C vacancy near the interface of SiO2 on 4H-SiC(1-100), 5.6 Å into the 4H-SiC from interface 1, at a site bonded to 4 Si by TASK (remark: one site in one model; the same calculation in HSE06 missed its lab check) -> thermodynamic transition level ε(+2/+1) relative to the 4H-SiC valence band maximum 1.30 eV, thermodynamic transition level ε(+1/0) relative to the 4H-SiC valence band maximum 1.46 eV